Computed values

When HfTiNb4Mn2P4 (Pm) is calculated with DFT-PBEsol, the density of states within about 0.4 eV of the Fermi level is 0.607 states/eV per atom, the spin polarisation near the Fermi level is 0.16 %, the largest spin moment on one atom is 1.853 μB and the energy of mixing from HfNb2MnP2 and TiNb2MnP2 in the Pmn21 structure is 2.253 meV/atom.
We ran DFT-PBEsol on Ga substituting for Al in CoAl2 (P-3m1) (25% Ga) and found that its density of states within about 0.4 eV of the Fermi level is 0.655 states/eV per atom, its spin polarisation near the Fermi level is -11.72 %, its net spin moment of the cell is 0.791 μB and its largest spin moment on one atom is 0.485 μB.
When tetragonal Ta$_3$B$_2$ (P4/mbm) is calculated with rSCAN, the density of states within about 0.4 eV of the Fermi level is 0.263 states/eV per atom.
When rhombohedral ordered Sn$_{0.375}$Si$_{0.625}$ (R3m) is calculated with optB88-vdW, the density of states within about 0.4 eV of the Fermi level is 0.046 states/eV per atom.